crystal & space group & theory & result \\
\hline
tetragonal YPd₅Ga & P4/mmm, No. 123 & r2SCAN & nearest neighbours (Pd–Ga) 2.52 Å; nearest neighbours (Y–Pd) 2.89 Å \\
Cs2CuHgBr6 & I4/mmm & r²SCAN+rVV10 & nearest neighbours (Cu–Br) 2.43 Å; nearest neighbours (Hg–Br) 2.51 Å; nearest neighbours (Cs–Br) 3.86 Å \\
monoclinic RuRhSb₆ & C2/m, No. 12 & r²SCAN+rVV10 & nearest neighbours (Ru–Sb) 2.61 Å; nearest neighbours (Rh–Sb) 2.63 Å \\
monoclinic Cs₃ScPo₃ & C2/m, No. 12 & r²SCAN+rVV10 & nearest neighbours (Sc–Po) 2.81 Å; nearest neighbours (Cs–Po) 3.74 Å \\
tetragonal Ti₂MoMn & P4/mmm, No. 123 & r2SCAN & nearest neighbours (Ti–Mo) 2.70 Å; nearest neighbours (Ti–Mn) 2.76 Å \\
hexagonal La₂Pd₆Sb₃ & P-62m, No. 189 & r2SCAN & nearest neighbours (Pd–Sb) 2.61 Å; nearest neighbours (La–Pd) 3.23 Å \\
CuAuF5 & C2/c & r²SCAN+U+rVV10 & nearest neighbours (Cu–F) 1.90 Å; nearest neighbours (Au–F) 1.94 Å \\
monoclinic Ag₂Al₂GeS₆ & C2/m, No. 12 & r2SCAN & nearest neighbours (Ag–S) 2.38 Å; nearest neighbours (Al–S) 2.39 Å; nearest neighbours (Ge–S) 2.40 Å \\
Ca2ThNpAs4 & P2/m & r²SCAN+rVV10 & nearest neighbours (Np–As) 2.91 Å; nearest neighbours (Th–As) 2.96 Å; nearest neighbours (Ca–As) 3.01 Å \\
orthorhombic NiIrSn₂ & Pnnm, No. 58 & r2SCAN & nearest neighbours (Ni–Ir) 2.64 Å; nearest neighbours (Ni–Sn) 2.65 Å \\
triclinic Ag₂CuPdCl₆ & P1, No. 1 & r²SCAN+U+rVV10 & nearest neighbours (Cu–Cl) 2.23 Å; nearest neighbours (Pd–Cl) 2.30 Å; nearest neighbours (Ag–Cl) 2.55 Å \\
monoclinic Na₂CeSnI₈ & P2/m, No. 10 & r²SCAN+rVV10 & nearest neighbours (Sn–I) 3.01 Å; nearest neighbours (Ce–I) 3.05 Å; nearest neighbours (Na–I) 3.09 Å \\
hexagonal Ba₃CoN₃ & P6₃/m, No. 176 & r2SCAN & nearest neighbours (Co–N) 1.79 Å; nearest neighbours (Ba–N) 2.76 Å \\
SrZnO2 & R-3m & r2SCAN & nearest neighbours (Zn–O) 1.74 Å; nearest neighbours (Sr–O) 2.53 Å \\
η-Zr₃V₃N & - & r2SCAN & nearest neighbours (Zr–N) 2.28 Å; nearest neighbours (V–V) 2.60 Å \\
triclinic Zn(O₂)Cl₂ & P-1, No. 2 & r²SCAN+rVV10 & nearest neighbours (O–O) 1.21 Å; nearest neighbours (Zn–Cl) 2.45 Å \\
RaFeN3 & Cmcm & r2SCAN & nearest neighbours (N–N) 1.23 Å; nearest neighbours (Fe–N) 1.83 Å; nearest neighbours (Ra–N) 3.02 Å \\
orthorhombic TiVCr & Imma, No. 74 & r2SCAN & nearest neighbours (Cr–Cr) 2.40 Å; nearest neighbours (V–Cr) 2.45 Å; nearest neighbours (Ti–Cr) 2.83 Å \\
orthorhombic SrPdPt & Imma, No. 74 & r2SCAN & nearest neighbours (Pt–Pt) 2.75 Å; nearest neighbours (Pd–Pt) 2.77 Å; nearest neighbours (Sr–Pd) 3.23 Å \\
monoclinic RbCoUN₃ & P2₁/m, No. 11 & r2SCAN & nearest neighbours (Co–N) 1.89 Å; nearest neighbours (U–N) 2.16 Å; nearest neighbours (Rb–N) 3.07 Å \\
monoclinic C₅H₁₂ClGaO & P2₁/c, No. 14 & r²SCAN+rVV10 & nearest neighbours (H–C) 1.09 Å; nearest neighbours (C–O) 1.46 Å; nearest neighbours (Ga–O) 1.91 Å; nearest neighbours (Ga–Cl) 2.20 Å \\
tetragonal BaMg₆Ag₂ & P4/mmm, No. 123 & r2SCAN & nearest neighbours (Mg–Ag) 2.84 Å; nearest neighbours (Mg–Mg) 3.16 Å; nearest neighbours (Ba–Ag) 3.57 Å \\
monoclinic NaCe₂Ag₃S₆ & C2/m, No. 12 & r2SCAN & nearest neighbours (Ag–S) 2.53 Å; nearest neighbours (Ce–S) 2.60 Å; nearest neighbours (Na–S) 2.82 Å \\
cubic Eu₂CrH₆ & Fm-3m, No. 225 & r2SCAN & nearest neighbours (Cr–H) 1.73 Å; nearest neighbours (Eu–H) 2.62 Å \\
La2Rh3In & R-3m & r2SCAN & nearest neighbours (Rh–In) 2.67 Å; nearest neighbours (La–Rh) 2.97 Å \\
orthorhombic LiP₄N₇ & Pmn2₁, No. 31 & r2SCAN & nearest neighbours (P–N) 1.56 Å; nearest neighbours (Li–N) 2.04 Å \\
tetragonal Ir₂MnAl & P4/mmm, No. 123 & r2SCAN & nearest neighbours (Ir–Al) 2.61 Å; nearest neighbours (Ir–Mn) 2.61 Å \\
tetragonal La₂Ag & P4/mmm, No. 123 & r2SCAN & nearest neighbours (La–Ag) 3.28 Å; nearest neighbours (La–La) 3.74 Å \\
SrTa2F11 & Ibam & r2SCAN & nearest neighbours (Ta–F) 1.94 Å; nearest neighbours (Sr–F) 2.47 Å \\
monoclinic K₂BaPaTe₄ & P2/m, No. 10 & r²SCAN+rVV10 & nearest neighbours (Pa–Te) 3.07 Å; nearest neighbours (Ba–Te) 3.41 Å; nearest neighbours (K–Te) 3.43 Å \\
orthorhombic Fr₂NiSe₂ & Immm, No. 71 & r²SCAN+rVV10 & nearest neighbours (Ni–Se) 2.39 Å; nearest neighbours (Fr–Se) 3.68 Å \\
tetragonal Ru₂TaIn & P4/mmm, No. 123 & r2SCAN & nearest neighbours (Ru–Ta) 2.69 Å; nearest neighbours (Ru–In) 2.82 Å \\